First-principles data

amorphous SiO2 film surface with an areal OH density of 4.1/nm², reaction O-H* + MoO2Cl2 → O-MoO2Cl* + HCl at a full inhibitor layer of benzotriazole (bound by benzotriazole + OH* → C6H4N3* + H2O; 2.1 per nm²), lateral cell area 1.45 nm², under 10 Pa of gas
functional: transition-state theory on HSE06-D3(BJ)//r2SCAN+rVV10
remark: not checked against measurements; one patch of a glass that a learned potential made; the slab has a lower form; with estimated vibrations
Arrhenius activation energy of the reaction from the adsorbed state (400 °C): 1.41 eV
log10 of the rate constant of the reaction from the adsorbed state in s⁻¹ (400 °C): 2.6
log10 of the reverse rate constant in s⁻¹ (400 °C): 9.4
Arrhenius activation energy of desorption of the gaseous product (400 °C): 0.42 eV
log10 of the rate constant of desorption of the gaseous product in s⁻¹ (400 °C): 11.9
log10 of the reaction probability per collision (400 °C): -5.6